{"compound": "Ba3Ti3O8", "space_group": "C2/m", "system": "(10-1) slab", "method": "DFT (r2SCAN)", "surface energy [J/m2]": 0.87}
{"compound": "FeZrSbO6", "space_group": "P21/c", "system": "(131) surface", "method": "DFT (r2SCAN)", "surface energy [J/m2]": 1.31}
{"compound": "SrPd2Sn2", "space_group": "P21/m", "system": "(013) slab", "method": "DFT (r2SCAN)", "surface energy [J/m2]": 0.83}
{"compound": "YNiC", "space_group": "P42/mmc", "system": "(001) slab, NSP calculation", "method": "DFT (r2SCAN)", "surface energy [J/m2]": 2.12}
{"compound": "Fe5B2", "space_group": "Cmmm", "system": "(131) surface", "method": "DFT (r2SCAN)", "surface energy [J/m2]": 2.67}
{"compound": "anatase-type zirconia", "system": "(101) slab", "method": "DFT (r2SCAN)", "surface energy [J/m2]": 0.97, "measured": "ZrO2 (monoclinic, P21/c): mean surface energy 1.9 J/m² (surface enthalpy, derived from experimental data)"}
{"compound": "YScB4", "space_group": "P6/mmm", "system": "(11-23) slab", "method": "DFT (r2SCAN)", "surface energy [J/m2]": 2.31}
{"compound": "Ti6Al2C", "space_group": "Fm-3m", "system": "(211) surface", "method": "DFT (r2SCAN)", "surface energy [J/m2]": 2.12}
{"compound": "K2Si2S5", "space_group": "C2/c", "system": "(130) surface", "method": "r2SCAN+rVV10", "surface energy [J/m2]": 0.30}
{"compound": "Ca3Pb2Ga2SiO12", "space_group": "I41/acd", "system": "(110) surface", "method": "DFT (r2SCAN)", "remark": "may be polar", "surface energy [J/m2]": 1.42}
{"compound": "Ta5Ge3B", "space_group": "P63/mcm", "system": "(11-20) slab", "method": "DFT (r2SCAN)", "surface energy [J/m2]": 2.04}
{"compound": "Ca7Tl3O2", "space_group": "Cmmm", "system": "(100) slab", "method": "r2SCAN+rVV10", "surface energy [J/m2]": 0.88}
{"compound": "Hf5NiSb3", "space_group": "P63/mcm", "system": "(0001) surface, no spin", "method": "DFT (r2SCAN)", "surface energy [J/m2]": 1.46}
{"compound": "Ca2Si2As3P", "space_group": "C2", "system": "(111) slab", "method": "DFT (r2SCAN)", "surface energy [J/m2]": 0.72}
{"compound": "MnPd7", "space_group": "Fm-3m", "system": "(100) slab", "method": "DFT (r2SCAN)", "surface energy [J/m2]": 1.76}
{"compound": "Zr4AlC3", "space_group": "P63/mmc", "system": "(0001) slab", "method": "DFT (r2SCAN)", "surface energy [J/m2]": 1.93}
{"compound": "barium triselenide", "space_group": "P-421m", "system": "(101) slab", "method": "r2SCAN+rVV10", "surface energy [J/m2]": 0.49}
{"compound": "NbW3", "space_group": "Fm-3m", "system": "(111) slab", "method": "r2SCAN+rVV10", "surface energy [J/m2]": 3.97}
{"compound": "antiperovskite Sc3SnC", "system": "(100) slab", "method": "DFT (r2SCAN)", "surface energy [J/m2]": 1.37}
{"compound": "Ba2P2Se6", "space_group": "P21/c", "system": "(10-2) surface", "method": "r2SCAN+rVV10", "surface energy [J/m2]": 0.38}
{"compound": "MnP-type platinum monogermanide", "space_group": "Pnma", "system": "(101) slab", "method": "DFT (r2SCAN)", "surface energy [J/m2]": 1.16}
{"compound": "K2Mg2Si2O7", "space_group": "P-31m", "system": "(10-11) slab", "method": "DFT (r2SCAN)", "surface energy [J/m2]": 0.85}
{"compound": "Mg3WO6", "space_group": "R-3", "system": "(21-34) slab", "method": "DFT (r2SCAN)", "surface energy [J/m2]": 1.27}
{"compound": "Nb5Si3", "space_group": "I4/mcm", "system": "(411) surface", "method": "DFT (r2SCAN)", "surface energy [J/m2]": 2.44}
{"compound": "ScHf3N", "space_group": "P3m1", "system": "(10-12) surface", "method": "DFT (r2SCAN)", "surface energy [J/m2]": 1.83}
{"compound": "Fe6BC", "space_group": "Pmc21", "system": "(210) slab", "method": "DFT (r2SCAN)", "surface energy [J/m2]": 2.33}
{"compound": "MgHfBr6", "space_group": "R3", "system": "(0001) slab", "method": "r2SCAN+U", "surface energy [J/m2]": 0.02}
{"compound": "indium nitride", "space_group": "F-43m", "system": "(110) slab", "method": "DFT (r2SCAN)", "surface energy [J/m2]": 1.53}
{"compound": "Ag2Au2In", "space_group": "C2/c", "system": "(20-1) slab", "method": "DFT (r2SCAN)", "surface energy [J/m2]": 0.81}
{"compound": "PbLu2Se4", "space_group": "Pnma", "system": "(001) surface", "method": "DFT (r2SCAN)", "surface energy [J/m2]": 0.54}
{"compound": "Cu2ZnSiTe2Se2", "space_group": "C2", "system": "(20-1) slab", "method": "DFT (r2SCAN)", "surface energy [J/m2]": 0.50}
{"compound": "RhSnS", "space_group": "P21/c", "system": "(100) slab", "method": "r2SCAN+rVV10", "surface energy [J/m2]": 1.25}